The reaction P (adatom) + Si (top layer) → P (top layer) + Si (adatom) (an adatom's exchange into the top layer) on clean (2×1)-reconstructed Si0.5Ge0.5(001) under −2.0% epitaxial strain, matched to Si (2.36 nm² surface cell) was studied in transition-state theory on rev-vdW-DF2//r²SCAN+rVV10 (remark: not checked against measurements; one random arrangement of the alloy), where its log10[k(400 °C)/s⁻¹] equals 6.8, its log10[k(600 °C)/s⁻¹] equals 8.2, its log10[k(800 °C)/s⁻¹] equals 9.1 and its log10[k(1000 °C)/s⁻¹] equals 9.8. The reaction GeH3* + H* → GeH2* + H2(g) (elimination from an adsorbed fragment; the group's H leaves with the other site's H) at two bonded surface atoms (Si-GeH3 and Si-H) on otherwise H-terminated Si(110) (1.25 nm² surface cell) was studied in transition-state theory on HSE06-D3(BJ)//r²SCAN+rVV10 with a ωB97M-V cluster correction (remark: not checked against measurements; may be too high, as the path was followed without spin), where its log10[k(400 °C)/s⁻¹] equals -6.9, its log10[k(600 °C)/s⁻¹] equals -2.3, its log10[k(800 °C)/s⁻¹] equals 0.6 and its log10[k(1000 °C)/s⁻¹] equals 2.6. The etch step (*O)3SiH + HF(g) + HF(g) → (*O)3SiF + HF(g) + H2(g) (HF replacing H, with a second HF as the proton's relay) on α-cristobalite SiO2(101) with 4.9 Si-H per nm² (1.63 nm² cell) was studied in transition-state theory on HSE06-D3(BJ)//r²SCAN+rVV10 with a ωB97M-V cluster correction (remark: r2SCAN+rVV10 missed its lab check on barriers), where its log10 of the rate constant in s⁻¹ for passage from the adsorbed state through the TS at 25 °C equals -13.8, its log10 of the rate constant in s⁻¹ for passage from the adsorbed state through the TS at 250 °C equals -3.0 and its log10 of the rate constant in s⁻¹ for passage from the adsorbed state through the TS at 600 °C equals 2.7. The reaction SiH2Cl2(g) → SiHCl2* + H* (dissociative adsorption; SiHCl2 goes to the C atom and H to the Si atom) at the two atoms of one dimer (bare Si and bare C) on clean Si(001) 2×1 (2.36 nm² surface cell) was studied in transition-state theory on rev-vdW-DF2//r²SCAN+rVV10 (remark: r2SCAN+rVV10 missed its lab check on barriers), where its common logarithm of the rate constant in s⁻¹ for the adsorbed reactant to cross the barrier at 800 °C equals 10.4 and its common logarithm of the rate constant in s⁻¹ for the adsorbed reactant to cross the barrier at 1000 °C equals 10.6. The reaction N-MoCl4* + NH3 + NH3 → N-MoCl3(NH2)* + NH3·HCl (co-reactant's ligand exchange; following N-H* + MoCl5 → N-MoCl4* + HCl; the grafted Mo is bonded to one N of the surface; one surface proton has also moved) on beta-Si3N4 (0001) surface, 6.0 NH2/nm² + 6.0 NH/nm² (1.50 nm² surface cell) was studied in transition-state theory on ωB97M-V//r²SCAN+rVV10 (remark: r2SCAN+rVV10 missed its lab check on barriers; the products lie above the transition state; the saddle may be that of another motion), where its common logarithm of the rate constant in s⁻¹ for the adsorbed reactant to cross the barrier at 100 °C equals -1.8, its common logarithm of the rate constant in s⁻¹ for the adsorbed reactant to cross the barrier at 200 °C equals 1.0, its common logarithm of the rate constant in s⁻¹ for the adsorbed reactant to cross the barrier at 300 °C equals 2.9 and its common logarithm of the rate constant in s⁻¹ for the adsorbed reactant to cross the barrier at 400 °C equals 4.2. The reaction Si2H6(g) → SiH3* + SiH3* (dissociative adsorption; the two halves go to neighbouring atoms of two dimers in one row) at whichever two nearby dimer atoms give the lowest path (bare Ge and bare Ge) on clean Si(001)-2×1, with its top two layers of Ge (2.36 nm² cell) was studied in transition-state theory on rev-vdW-DF2//r²SCAN+rVV10 (remark: r2SCAN+rVV10 missed its lab check on barriers), where its common logarithm of the rate constant in s⁻¹ for the adsorbed reactant to cross the barrier at 800 °C equals 7.0 and its common logarithm of the rate constant in s⁻¹ for the adsorbed reactant to cross the barrier at 1000 °C equals 7.7. The etch step *AlBr + *Br → AlBr2(g) (the Al is an adatom, and takes Br from the terrace) on NiAl(110) surface carrying 1.1 Br atoms per nm² on its terrace (0.92 nm² surface cell) was studied in transition-state theory on rev-vdW-DF2//r²SCAN+rVV10 (remark: not checked against measurements; a higher saddle may lie on the way; the products lie above the transition state), where its lg(k/s⁻¹) for passage over the barrier at 25 °C equals 10.7, its lg(k/s⁻¹) for passage over the barrier at 250 °C equals 11.5 and its lg(k/s⁻¹) for passage over the barrier at 600 °C equals 11.8. The etch step *MoOF + *F → MoOF2(g) (the Mo is an adatom, and takes F from the terrace) on Mo(110) with 3.6 F per nm² on its terrace (1.12 nm² cell) was studied in transition-state theory on r²SCAN+rVV10 (remark: not checked against measurements; a higher saddle may lie on the way; a lower path may exist; the products lie above the transition state), where its lg(k/s⁻¹) for passage over the barrier at 25 °C equals -1.6, its lg(k/s⁻¹) for passage over the barrier at 250 °C equals 4.5 and its lg(k/s⁻¹) for passage over the barrier at 600 °C equals 7.8. The etch step (*Ge)GeI3 → *GeI + GeI2(g) (GeI2 leaving) on H-covered Ge(111) with one adatom bound to each topmost Ge (1.25 nm² surface cell) was studied in transition-state theory on HSE06-D3(BJ)//r²SCAN+rVV10 with a ωB97M-V cluster correction (remark: r2SCAN+rVV10 missed its lab check on barriers), where its barrier-crossing rate constant at 25 °C, expressed as log10(k/s⁻¹) equals -5.5, its barrier-crossing rate constant at 250 °C, expressed as log10(k/s⁻¹) equals 2.4 and its barrier-crossing rate constant at 600 °C, expressed as log10(k/s⁻¹) equals 6.5. The ligand transfer O* + Hacnac → O-H* + acnac* (acnac = 4-iminopent-2-en-2-olate), which hands acnac to a top Hf atom (originally bonded to 5 O) on bare amorphous HfO2 (1.19 nm² cell) was studied in transition-state theory on RPBE//r²SCAN+rVV10 (remark: not checked against measurements; one patch of a glass that a learned potential made), where its lg(k/s⁻¹) at 150 °C, reactant already adsorbed equals 11.9, its lg(k/s⁻¹) at 250 °C, reactant already adsorbed equals 12.0 and its lg(k/s⁻¹) at 350 °C, reactant already adsorbed equals 12.1. The etch step *OH + *OH → *O + H2O(g) (H2O forming from OH and a neighbouring OH; once the site has reacted with 2 HCl) on clean (10-10) facet of wurtzite-structure ZnO (1.34 nm² surface cell) was studied in transition-state theory on ωB97M-V//r²SCAN+rVV10 (remark: not checked against measurements; the initial surface may have a lower form; the products lie above the transition state), where its lg(k/s⁻¹) for passage over the barrier at 25 °C equals -20.1, its lg(k/s⁻¹) for passage over the barrier at 250 °C equals -5.8 and its lg(k/s⁻¹) for passage over the barrier at 600 °C equals 1.9. The reaction N (adatom) + As (top layer) → N (top layer) + As (adatom) (an adatom's exchange into the top layer) on otherwise bare Si(001)-2×1 surface with a full top layer of As atoms (2.36 nm² surface cell) was studied in transition-state theory on RPBE//r²SCAN+rVV10 (remark: not checked against measurements), where its log10[k(400 °C)/s⁻¹], starting from an intermediate equals 9.1, its log10[k(600 °C)/s⁻¹], starting from an intermediate equals 9.9, its log10[k(800 °C)/s⁻¹], starting from an intermediate equals 10.5 and its log10[k(1000 °C)/s⁻¹], starting from an intermediate equals 10.8. Within transition-state theory on rev-vdW-DF2//r²SCAN+rVV10, the reaction O-H* + ZnEt2 → O-ZnEt* + C2H6 (first ligand exchange) on a-InGaZnO4 surface, OH coverage 6.9 nm⁻² (1.16 nm² surface cell) (remark: r2SCAN+rVV10 missed its lab check on barriers; one patch of a glass that a learned potential made) is found to have a common logarithm of the rate constant in s⁻¹ for the adsorbed reactant to cross the barrier at 100 °C of 7.0, a common logarithm of the rate constant in s⁻¹ for the adsorbed reactant to cross the barrier at 200 °C of 8.3, a common logarithm of the rate constant in s⁻¹ for the adsorbed reactant to cross the barrier at 300 °C of 9.0 and a common logarithm of the rate constant in s⁻¹ for the adsorbed reactant to cross the barrier at 400 °C of 9.6. Within transition-state theory on r²SCAN+rVV10, the reaction O-H* + O-SiH3* → (O)2SiH2* + H2 (later ligand exchange; following O-H* + SiH3(NiPr2) → O-SiH3* + HNiPr2; the grafted Si is bonded to one O of the surface) on hydroxylated α-Al2O3(0001) surface (15.3 bridging OH nm⁻²) (1.37 nm² surface cell) (remark: this method missed its lab check on barriers) is found to have a log10[k(100 °C)/s⁻¹] of -4.7, a log10[k(200 °C)/s⁻¹] of -1.1, a log10[k(300 °C)/s⁻¹] of 1.2 and a log10[k(400 °C)/s⁻¹] of 2.8. The reaction Ga(C2H5)3(g) → Ga(C2H5)2* + C2H5* (dissociative adsorption) at the two atoms of one dimer (bare As and bare As) on bare GaAs (001) slab with a c(4×4)β surface reconstruction (middle dimer of the dimer group, 1.28 nm² slab cell) was studied in transition-state theory on r²SCAN+rVV10 (remark: this method missed its lab check on barriers), where its common logarithm of the rate constant in s⁻¹ for the adsorbed reactant to cross the barrier at 400 °C equals 2.1, its common logarithm of the rate constant in s⁻¹ for the adsorbed reactant to cross the barrier at 550 °C equals 3.9 and its common logarithm of the rate constant in s⁻¹ for the adsorbed reactant to cross the barrier at 700 °C equals 5.2. Within transition-state theory on ωB97M-V//r²SCAN+rVV10, the reaction O-H* + HfCl4 → O-HfCl3* + HCl (first ligand exchange) on hydroxyl-terminated β-Ga2O3(010), 5.8 terminal OH and 5.8 bridging OH per nm² (1.37 nm² surface cell) (remark: r2SCAN+rVV10 missed its lab check on barriers; a higher saddle may lie on the way; the products lie above the transition state) is found to have a common logarithm of the rate constant in s⁻¹ for the adsorbed reactant to cross the barrier at 100 °C of -7.5, a common logarithm of the rate constant in s⁻¹ for the adsorbed reactant to cross the barrier at 200 °C of -3.1, a common logarithm of the rate constant in s⁻¹ for the adsorbed reactant to cross the barrier at 300 °C of -0.2 and a common logarithm of the rate constant in s⁻¹ for the adsorbed reactant to cross the barrier at 400 °C of 1.8. The reaction Mg (adatom) + Ga (top layer) → Mg (top layer) + Ga (adatom) (an adatom's exchange into the top layer) on GaP(110) clean surface (1.25 nm² surface cell) was studied in transition-state theory on ωB97M-V//r²SCAN+rVV10 (remark: not checked against measurements), where its log10[k(400 °C)/s⁻¹] equals 4.1, its log10[k(550 °C)/s⁻¹] equals 5.8 and its log10[k(700 °C)/s⁻¹] equals 7.0. Within transition-state theory on r²SCAN+rVV10, the etch step *WO2 + *Cl → WO2Cl(g) (the W is an adatom, and takes Cl from the terrace) on W(110) with 3.5 Cl per nm² on its terrace (1.13 nm² cell) (remark: not checked against measurements; a higher saddle may lie on the way; the products lie above the transition state) is found to have a lg(k/s⁻¹) for passage over the barrier at 25 °C of -3.2, a lg(k/s⁻¹) for passage over the barrier at 250 °C of 3.7 and a lg(k/s⁻¹) for passage over the barrier at 600 °C of 7.4. Within transition-state theory on r²SCAN+rVV10, the reaction Ru(dmbd)(CO)3 → Ru(dmbd)(CO)2* + CO* (dissociative adsorption; dmbd = 2,3-dimethylbutadiene) on pristine Pt(111) surface (1.07 nm² surface cell) (remark: this method missed its lab check on barriers; its electronic state is in doubt) is found to have a common logarithm of the rate constant in s⁻¹ for the adsorbed reactant to cross the barrier at 100 °C of 11.8 and a common logarithm of the rate constant in s⁻¹ for the adsorbed reactant to cross the barrier at 200 °C of 12.1. The reaction Mg (adatom) + Al (top layer) → Mg (top layer) + Al (adatom) (an adatom's exchange into the top layer) on AlAs(110) clean surface (1.36 nm² surface cell) was studied in transition-state theory on r²SCAN+rVV10 (remark: not checked against measurements; its electronic state is in doubt), where its log10[k(400 °C)/s⁻¹] equals -0.6, its log10[k(550 °C)/s⁻¹] equals 1.9 and its log10[k(700 °C)/s⁻¹] equals 3.5. Within transition-state theory on RPBE//r²SCAN+rVV10, the reaction CH3* + H* → CH4(g) (recombinative desorption) at two bonded surface atoms (Ga-CH3 and N-H) on otherwise clean GaN(11-20) surface (1.14 nm² surface cell) (remark: r2SCAN+rVV10 missed its lab check on barriers) is found to have a log10[k(700 °C)/s⁻¹] of 3.0, a log10[k(900 °C)/s⁻¹] of 4.7 and a log10[k(1100 °C)/s⁻¹] of 5.9. The reaction O-HfCl3* + H2O → O-HfCl2(OH)* + HCl (co-reactant's ligand exchange; following O-H* + HfCl4 → O-HfCl3* + HCl; the grafted Hf is bonded to one O and two OH of the surface) on hydroxylated hexagonal-phase La2O3 (0001) (OH coverage = 10.0 nm⁻²) (1.20 nm² surface cell) was studied in transition-state theory on rev-vdW-DF2//r²SCAN+rVV10 (remark: r2SCAN+rVV10 missed its lab check on barriers; a higher saddle may lie on the way; a lower path may exist; the barrier may be largely the molecule's release from another site), where its common logarithm of the rate constant in s⁻¹ for the adsorbed reactant to cross the barrier at 400 °C equals 1.0. Within transition-state theory on HSE06-D3(BJ)//r²SCAN+rVV10, the ligand transfer F* + Al(CH3)3 → CH3* + AlF(CH3)2, which hands CH3 to a top Sn atom (originally bonded to 6 F) on (001) surface of SnF4 (1.65 nm² surface cell) (remark: r2SCAN+rVV10 missed its lab check on barriers; a higher saddle may lie on the way; a lower path may exist; its electronic state is in doubt) is found to have a lg(k/s⁻¹) at 150 °C, reactant already adsorbed of 8.7, a lg(k/s⁻¹) at 250 °C, reactant already adsorbed of 9.4 and a lg(k/s⁻¹) at 350 °C, reactant already adsorbed of 9.8. Within transition-state theory on RPBE//r²SCAN+rVV10, the reaction H* + H* → H2(g) (recombinative desorption) at the two atoms of one dimer (Si-H and Si-H) on Si(001)-(2×1)-H surface in which the nearest equivalent top-layer site not bonded to the reaction site holds one As atom (H-free As, 2.36 nm² cell) (remark: r2SCAN+rVV10 missed its lab check on barriers) is found to have a log10[k(400 °C)/s⁻¹] of -5.1, a log10[k(600 °C)/s⁻¹] of -0.8, a log10[k(800 °C)/s⁻¹] of 1.8 and a log10[k(1000 °C)/s⁻¹] of 3.7. Within transition-state theory on r²SCAN+rVV10, the reaction Ga (second layer) + Ge (top layer) → Ga (top layer) + Ge (second layer) (direct exchange between the top two layers; the two bonded atoms swap places directly, with no adatom or vacancy to help) on clean Ge(001) 2×1 (2.56 nm² surface cell) (remark: not checked against measurements) is found to have a log10[k(300 °C)/s⁻¹] of 3.3, a log10[k(400 °C)/s⁻¹] of 4.8 and a log10[k(500 °C)/s⁻¹] of 5.9.